First-principles data

Os1 Ru3 Si4 (No. 229), (211) slab
functional: DFT-PBEsol
surface energy: 2.31 J/m2

Ge1 Hf1 Nb1 O16 Sm1 Zr4 (No. 3)
functional: an optimally tuned hybrid
remark: 4f levels left out
calculated band gap: 5.20 eV

O1 Ta8 Ti2 (No. 12), (001) slab
functional: DFT-r2SCAN
work function: 4.38 eV

N2 Nb1 Y1 (No. 194)
functional: r²SCAN, from the elastic constants
longitudinal sound speed of a polycrystal: 8.10 km/s
shear sound speed of a polycrystal: 4.83 km/s
Debye temperature from the elastic constants: 692 K